Simulation summary

According to PET-OMat-S (machine-learned potential), InAl2PSb2 in Cm, #8 has a Debye temperature ΘD from the average sound velocity of 275.1 K. According to r²SCAN, SrBa2As2 in P-3m1, #164 has a Debye temperature ΘD from the average sound velocity of 166.8 K. At the PBEsol level, PbZn2O3 in Immm shows a Debye temperature ΘD from the average sound velocity of 339.2 K. According to PBEsol, TlMgSbBr6 in P312, #149 has a Debye temperature ΘD from the average sound velocity of 118.7 K. At the MACE-MPA-0 (machine-learned potential) level, CuCoBr2I2 in P1, #1 shows a Debye temperature ΘD from the average sound velocity of 98.97 K. At the PBEsol level, CdPb4SeTe4 in Imm2, #44 shows a Debye temperature ΘD from the average sound velocity of 177.2 K. According to r²SCAN, CsPH in C2/m, #12 (in the unit cell of CsAsH) has a Debye temperature ΘD from the average sound velocity of 125.3 K. At the PBEsol level, MgZn3STe3 in R3m shows a Debye temperature ΘD from the average sound velocity of 220.9 K. At the PBEsol level, BeCdSnO4 in I-4, #82 shows a Debye temperature ΘD from the average sound velocity of 352.1 K. According to r²SCAN, Cd2CuC10N4O8H14Cl4 in P-1, #2 has a Debye temperature ΘD from the average sound velocity of 257.2 K. At the PET-OMat-S (machine-learned potential) level, InAl7As7Sb in Cm, #8 shows a Debye temperature ΘD from the average sound velocity of 341.0 K. At the r²SCAN level, MgAg2MoSe4 in I-4, #82 (remark: not the ground state) shows a Debye temperature ΘD from the average sound velocity of 171.2 K. At the PBEsol level, LaPdAl in Pnma shows a Debye temperature ΘD from the average sound velocity of 235.2 K. According to AM05, Ca3STe2 in P-3m1, #164 has a Debye temperature ΘD from the average sound velocity of 289.8 K. At the r²SCAN level, CdZn5S4Te2 in R3, #146 shows a Debye temperature ΘD from the average sound velocity of 280.2 K. According to PBEsol, Sr2AgTl in P21/m, #11 has a Debye temperature ΘD from the average sound velocity of 100.3 K. At the r²SCAN level, TiAl7 in Fm-3m, #225 (remark: doubtful) shows a Debye temperature ΘD from the average sound velocity of 477.5 K. According to r²SCAN, VMnCoGe in P4mm has a Debye temperature ΘD from the average sound velocity of 500.5 K. At the r²SCAN level, CaIn2Pb in P4/mmm shows a Debye temperature ΘD from the average sound velocity of 173.8 K. According to SevenNet-0 (machine-learned potential), Ga3Al3N5P in Pmm2, #25 has a Debye temperature ΘD from the average sound velocity of 569.6 K. According to PBEsol, Cs4CdAs2 in R-3m, #166 has a Debye temperature ΘD from the average sound velocity of 108.6 K. At the PET-OMAD-S (machine-learned potential) level, Si5Ge6C in Pm shows a Debye temperature ΘD from the average sound velocity of 422.6 K. At the r²SCAN level, CsRbZnH4 in Cmcm, #63 shows a Debye temperature ΘD from the average sound velocity of 212.5 K. According to PET-OMAD-S (machine-learned potential), Sn2SiGe2 in Cm has a Debye temperature ΘD from the average sound velocity of 251.5 K.